First-principles data

* orthorhombic Bi2Sn3In2 [Pnnm, #58]: r2SCAN+rVV10 formation energy 0.12 eV per atom
* orthorhombic TeO2 [Fdd2, #43]: HSEsol formation energy -0.98 eV per atom [expt.: TeO2 (P41212): formation enthalpy = -322.6 kJ/mol (298 K)]
* hexagonal HgAgBa3Sb3 [P-6, #174]: r2SCAN meta-GGA formation energy -0.97 eV per atom
* cubic Ag3CuMg4Sb4 [P-43m, #215]: r2SCANh formation energy -0.31 eV per atom
* triclinic Cs6Lu8O18 [P-1, #2]: r2SCAN0 formation energy -2.76 eV per atom
* Tl4In8SnSi2Te19 [C2]: r2SCAN+rVV10 formation energy -0.34 eV per atom
* rhombohedral Zn2Ge3Te5 [R3m, #160]: r2SCAN+rVV10 formation energy -0.21 eV per atom
* Sr3Lu4O9 [R32]: r2SCAN meta-GGA formation energy -3.48 eV per atom
* tetragonal Sr2CsI5 [I4/mcm, #140]: HSE06 hybrid DFT formation energy -1.84 eV per atom
* monoclinic Sn4Ti9O26 [C2/m, #12]: B3LYP formation energy -2.77 eV per atom
* triclinic ZrAl2MgDy4O12 [P-1, #2]: r2SCAN+rVV10 formation energy -3.70 eV per atom
* monoclinic GaSc2Si [P21/m, #11]: r2SCAN meta-GGA formation energy -0.79 eV per atom
* orthorhombic ZnCdAs2P2 [C2221, #20]: r2SCAN meta-GGA formation energy -0.18 eV per atom
* monoclinic Al2AuMgLiO5 [P21/m, #11]: r2SCAN+rVV10 formation energy -2.61 eV per atom
* hexagonal TiBr2 [P63/mmc, #194]: r2SCAN+D4 formation energy -1.33 eV per atom [expt.: TiBr2 (CdI2 type, P-3m1): formation enthalpy = -398 kJ/mol]
* monoclinic InCsSb2As2 [C2, #5]: r2SCAN meta-GGA formation energy -0.37 eV per atom
* orthorhombic NiK3O4 [Fmm2, #42]: r2SCAN+U formation energy -1.09 eV per atom
* La2FeRhO6 [P21/c]: r2SCAN meta-GGA formation energy -2.61 eV per atom
* CuSiTe3 [P-31m]: rev-vdW-DF2 formation energy 0.04 eV per atom
* monoclinic Cd2Cs4GeSiTe8 [Cc, #9]: r2SCAN+rVV10 formation energy -0.76 eV per atom
* BaMgBiH [P4/nmm]: r2SCAN meta-GGA formation energy -0.79 eV per atom
* orthorhombic Cu3AgO2 [Ibam, #72]: r2SCAN+U formation energy -0.49 eV per atom
* monoclinic Hf8AgYCa2Ba4O24 [Pm, #6]: r2SCAN meta-GGA formation energy -3.50 eV per atom
* cubic CdRhSr2 [Fm-3m, #225]: r2SCAN meta-GGA formation energy -0.15 eV per atom